Computed values

r2SCAN meta-GGA run on Al1 N4 Sc2 Y1 in Pmm2 finished: calculated band gap Eg = 0.75 eV
PBE+D3(BJ) run on As1 Cl2 P1 Ti2 in Pm finished: unit cell dimension a = 5.855 angstrom, lattice constant b = 3.429 angstrom, unit-cell edge length c = 5.936 angstrom, D_calc = 3.797 g/cm^3, average nearest-neighbor distance ⟨dNN⟩ = 2.448 angstrom, angle β between the conventional lattice vectors a and c = 90.08 deg